Simulation summary

formula	symmetry	case	functional	remark	result
tetragonal Ba₄BiSb	I4mm	under biaxial strain of -3% in the (001) plane	PET-OMat-S (machine-learned potential)	-	strain energy Es 10.73 meV atom⁻¹; mean biaxial stress (tension positive) -1.341 GPa
cubic potassium metaniobate	Pm3̄m	+3% (001) biaxial strain, out-of-plane dimension fixed	DFT (PBE)	-	strain energy Es 28.96 meV atom⁻¹; mean biaxial stress (tension positive) 11.30 GPa
rhombohedral InAlO₃	R32	-4.5% (0001) biaxial strain, out-of-plane dimension fixed	DFT (PBEsol)	-	strain energy Es 79.82 meV atom⁻¹; mean biaxial stress (tension positive) -29.20 GPa
ZrTi2O6	C2	+0.75% biaxial strain in the (100) plane	CHGNet 0.3.0 (machine-learned potential)	doubtful	strain energy Es 0.112 meV atom⁻¹; mean biaxial stress (tension positive) 0.226 GPa
monoclinic SnPtS₂Se₂	Pm	under biaxial strain of +3% in the (001) plane	PET-OMAD-S+D3(BJ) (machine-learned potential)	-	strain energy Es 15.61 meV atom⁻¹; mean biaxial stress (tension positive) 4.270 GPa
MoNi3	Pmmn	+2.25% shear strain between [010] and [001]	EAM (force field)	doubtful: it relaxed to a cell whose proportions differ from the given one's by over 8%	strain energy Es -3.249 meV atom⁻¹; shear stress σs -2.682 GPa
hexagonal Ga₂SeS	P6̄m2	ε_[112̄0] = -0.8%, uniaxial	PET-MAD-S 1.6+D3(BJ) (machine-learned potential)	-	strain energy Es 0.499 meV atom⁻¹; uniaxial stress (tension positive) -0.856 GPa
trigonal V₃W₄N₇	P3m1	+1.6% axial strain along [0001] at fixed cross-section	PET-OMat-S (machine-learned potential)	-	strain energy Es 5.470 meV atom⁻¹; uniaxial stress (tension positive) 11.04 GPa
orthorhombic Ba₂TiPbO₆	Amm2	under biaxial strain of +1.5% in the (001) plane	MACE-MPA-0 (machine-learned potential)	-	strain energy Es 4.196 meV atom⁻¹; mean biaxial stress (tension positive) 2.848 GPa
A15 trichromium silicide	-	+2% (110) biaxial strain, out-of-plane dimension fixed	PET-OMat-S (machine-learned potential)	-	strain energy Es 14.64 meV atom⁻¹; mean biaxial stress (tension positive) 9.686 GPa
Na2BaMgP2O8	P-3	-2.25% biaxial strain in the (0001) plane, other dimensions held	PET-MAD-S 1.6 (machine-learned potential)	-	strain energy Es 9.708 meV atom⁻¹; mean biaxial stress (tension positive) -6.099 GPa
orthorhombic MgZn₃O₄	Amm2	ε_[001] = +2.25%, uniaxial	CHGNet 0.3.0 (machine-learned potential)	-	strain energy Es 1.514 meV atom⁻¹; uniaxial stress (tension positive) 1.765 GPa